First-principles data

| compound | case | method | remark | absolute height of the 1st of 2 peaks in the oxygen K-edge absorption spectrum [Mb] | cross section at the 2nd of 2 maxima in the O K-edge NEXAFS [Mb] |
|---|---|---|---|---|---|
| InGaZnO4 (amorphous, low density, 5.53 g/cm³) | O atom (neighbours Ga at 1.88 Å (which has 4 O), Zn at 1.96 Å (4 O), In at 2.40 Å (6 O), In at 2.41 Å (6 O)), quenched structure 3, no defects, broadening of 1 eV, energy axis shifted so the ZnO peak matches experiment | r2SCAN with half a core hole | not checked against measurements; a learned potential made the glass | 1.06 | 1.02 |